Ag7Cu2 (C2/m), neutral Cu-on-Ag antisite (site 2 of 4), 36-atom cell / HSE06 / DOS within ~0.4 eV of E_F: 0.231 states/eV per atom
AgInSe2 (R-3m), C(Se), 7.14% C-doped / r²SCAN / lattice parameter a: 3.924 Å / lattice parameter c: 19.63 Å / average distance from the impurity site to the 6 nearest atoms: 2.396 Å / change in cell volume per atom: -3.293 %
beta-Y2Si2O7 (C2/m), W substituting for Y, 1 in 6 / r2SCAN+rVV10 / net magnetic moment of the simulation cell (spin only): 3 μB / highest spin moment of any atom: 1.727 μB
SmPdZn (P-62m) / r²SCAN / net spin moment: 2.0 μ_B/atom
zinc blende InSb, Zn(In), sublattice concentration 1/16 / r²SCAN / lattice parameter a: 6.518 Å / average distance from the impurity site to the 4 nearest atoms: 2.657 Å / change in cell volume per atom: -1.904 %
Ba2HgPSb(010) slab (P21/m), film thickness 11.7 Å / PBEsol / ionization potential (IP): 3.7 eV
Sc5CoNi4 (P4/mmm) / PBEsol / net spin moment: 0.0 μ_B/atom
InAl5N4P2 (Cm), neutral V(Al) (site 5 of 5), calculated in a cell of 36 atoms / TASK / DOS within ~0.4 eV of E_F: 0.110 states/eV per atom
ScPdAuZn(110) slab (F-43m), film thickness 11.3 Å / r²SCAN (remark: doubtful: the k-mesh, or the interpolation on it, may be too coarse) / DOS within ~0.2 eV of E_F: 0.564 states/eV per atom
MgZn2SSe2 (Imm2), As(Se) (next to 4 Zn), sublattice concentration 1/10 / HSE06 (remark: doubtful: it includes the strain energy of another functional's geometry) / ΔE_sub: 2.5 eV
MoCoSi (F-43m), (110) surface, 3.9 Å film / LDA / net spin moment: 0.0 μ_B/atom
wurtzite-derived Mg2SbN3 / HSE12 / calculated energy gap: 3.2 eV